At the r2SCAN+rVV10 on rescaled r2SCAN geometries level, the boron interstitial in cubic Mo in Im-3m (in 1 bar B2H6 + 1 bar H2, provided no compound precipitates) (remark: the same calculation in r2SCAN missed its lab check on heats of solution; beyond the dilute limit, so only a formal value) shows a common logarithm of the equilibrium B-to-host atom ratio in solid solution at 800 °C of -1.9.
At the PBEsol on rescaled r2SCAN geometries level, B at a vacancy trap site in hexagonal Ru in P63/mmc (vacancies in thermal equilibrium, B2H6 and H2 partial pressures of 1 bar each, neglecting compound formation) (remark: not checked against measurements) shows a common logarithm of the equilibrium B-to-host atom ratio in solid solution at 100 °C of -17.9 and a common logarithm of the equilibrium B-to-host atom ratio in solid solution at 400 °C of -6.9.
At the r2SCAN+rVV10 on rescaled r2SCAN geometries level, B at a vacancy trap site in cubic Rh in Fm-3m (vacancies in thermal equilibrium, B2H6 and H2 partial pressures of 1 bar each, neglecting compound formation) (remark: not checked against measurements) shows a common logarithm of the equilibrium B-to-host atom ratio in solid solution at 100 °C of -6.6.
According to r2SCAN+rVV10 on rescaled r2SCAN geometries, the boron interstitial in orthorhombic RhSi in Pnma (in 1 bar B2H6 + 1 bar H2, provided no compound precipitates) (remark: not checked against measurements) has a common logarithm of the equilibrium B-to-host atom ratio in solid solution at 100 °C of -11.5 and a common logarithm of the equilibrium B-to-host atom ratio in solid solution at 400 °C of -4.1.
According to DFT (r2SCAN), the boron interstitial in cubic Ir in Fm-3m (in 1 bar B2H6 + 1 bar H2, provided no compound precipitates) (remark: this method missed its lab check on heats of solution) has a common logarithm of the equilibrium B-to-host atom ratio in solid solution at 100 °C of -6.9.
At the PBEsol on rescaled r2SCAN geometries level, the boron interstitial in cubic RuAl in Pm-3m (in 1 bar B2H6 + 1 bar H2, provided no compound precipitates) (remark: not checked against measurements) shows a common logarithm of the equilibrium B-to-host atom ratio in solid solution at 100 °C of -5.6.
At the DFT (r2SCAN) level, the boron interstitial in cubic Cu in Fm-3m (in 1 bar B2H6 + 1 bar H2, provided no compound precipitates) (remark: this method missed its lab check on heats of solution) shows a common logarithm of the equilibrium B-to-host atom ratio in solid solution at 100 °C of -16.8, a common logarithm of the equilibrium B-to-host atom ratio in solid solution at 400 °C of -7.0 and a common logarithm of the equilibrium B-to-host atom ratio in solid solution at 800 °C of -2.4.
According to RPBE on rescaled r2SCAN geometries, the boron interstitial in cubic Al in Fm-3m (in 1 bar B2H6 + 1 bar H2, provided no compound precipitates) (remark: the same calculation in r2SCAN missed its lab check on heats of solution) has a common logarithm of the equilibrium B-to-host atom ratio in solid solution at 100 °C of -14.0 and a common logarithm of the equilibrium B-to-host atom ratio in solid solution at 400 °C of -5.5.
At the RPBE level, B at a vacancy trap site in hexagonal Co in P63/mmc (ferromagnetic state, vacancies in thermal equilibrium, B2H6 and H2 partial pressures both 1 bar, provided no compound forms) (remark: not checked against measurements) shows a common logarithm of the equilibrium B-to-host atom ratio in solid solution at 100 °C of -5.4.
According to DFT (r2SCAN), interstitial B in RhAl in Pm-3m (under 1 bar each of B2H6 and H2, if no compound forms) (remark: not checked against measurements) has a common logarithm of the equilibrium B-to-host atom ratio in solid solution at 100 °C of -48.4, a common logarithm of the equilibrium B-to-host atom ratio in solid solution at 400 °C of -24.5 and a common logarithm of the equilibrium B-to-host atom ratio in solid solution at 800 °C of -13.3.
According to r2SCAN+rVV10 on rescaled r2SCAN geometries, the boron interstitial in tetragonal TiAl3 in I4/mmm (in 1 bar B2H6 + 1 bar H2, provided no compound precipitates) (remark: not checked against measurements; beyond the dilute limit, so only a formal value) has a common logarithm of the equilibrium B-to-host atom ratio in solid solution at 400 °C of -0.6 and a common logarithm of the equilibrium B-to-host atom ratio in solid solution at 800 °C of 1.7.
According to RPBE on rescaled r2SCAN geometries, the boron interstitial in cubic W in Im-3m (in 1 bar B2H6 + 1 bar H2, provided no compound precipitates) (remark: the same calculation in r2SCAN missed its lab check on heats of solution) has a common logarithm of the equilibrium B-to-host atom ratio in solid solution at 100 °C of -21.7, a common logarithm of the equilibrium B-to-host atom ratio in solid solution at 400 °C of -9.6 and a common logarithm of the equilibrium B-to-host atom ratio in solid solution at 800 °C of -3.9.